Simulation summary

β-silicon nitride, Zn_i, direction-averaged, at a neutral defect density of 1e20 cm^-3 | HSE06 (partly with r²SCAN force constants) + T-matrix and Boltzmann transport (remark: the same calculation in r2SCAN missed its lab check; this method makes the pure crystal's conductivity far too high; rough, as an atom is too loosely held to be harmonic) | thermal resistivity increment ΔW (300 K) 3.7 m K/kW